First-principles data

V₃C, (100) thin film, ≈8-Å-thick layer by DFT (PBEsol) → net spin moment 0.21 μ_B/atom
W₂N₃ (ditungsten trinitride) in Cm, #8, neutral native W interstitial, 30-atom supercell, W-rich conditions by DFT (r2SCAN) (remark: doubtful) → defect formation enthalpy ΔH_f 2.05 eV